Formula; Symmetry; Theory; Volume [A^3/atom]
TaSrF7; #11; hybrid DFT (HSE06); 13
OsK2CsO4; #119; DFT (r2SCAN); 20
InCo3; #221; DFT (PBEsol); 13
Hg2SSe; #122; DFT (PBEsol); 27
Rh3V2Mg; #123; SevenNet-0 (machine-learned potential); 14
Al8AsP3Sb4; #166; DFT (PBEsol); 20
PtLi4O4; #87; r2SCAN+rVV10; 9
CrMoCN; P3m1; PET-OMat-S (machine-learned potential); 9